Within PBEsol+D3, AuAg2 (space group P-3m1) (remark: doubtful) is found to have a DOS near E$_F$ (about ±0.4 eV) of 0.276 states/eV per atom.

Within GGA-PBE, tetragonal ordered Ti$_{0.5}$Zr$_{0.5}$N (space group No. 123) is found to have a DOS near E$_F$ (about ±0.4 eV) of 0.424 states/eV per atom.

Within AM05, trigonal VZrCN (space group No. 156) is found to have a DOS near E$_F$ (about ±0.4 eV) of 0.709 states/eV per atom and a maximum local spin moment of 0.000 μB.

A neutral Ta-site vacancy (site 1 of 2) in monoclinic Hf$_2$Ta$_3$C$_5$ (space group No. 12) (calculated in a cell of 30 atoms) was studied in GGA-PBEsol, where its DOS near E$_F$ (about ±0.4 eV) equals 0.275 states/eV per atom.